| formula | symmetry | method | modulus of rigidity [GPa] | elastic modulus [GPa] |
|---|---|---|---|---|
| Sr2Pd3As3 | Immm | r²SCAN | 37 | 97 |
| MgPdAl | Imma | r²SCAN | 62 | 156 |
| UNi5 | F-43m | r²SCAN | 80 | 211 |
| Cu2GeSeS2 | Cmc21 | r²SCAN | 34 | 89 |